First-principles data

formula	method	remark	gravimetric density [g/cc]	average atomic coordination	mean bond length [angstrom]	formation energy [eV atom⁻¹]
non-crystalline Fe81B10C9	r2SCAN meta-GGA	a learned potential made the glass	7.365	12.1	2.479	0.121
non-crystalline Co84B16	r2SCAN meta-GGA	a learned potential made the glass	8.495	12.2	2.424	0.0596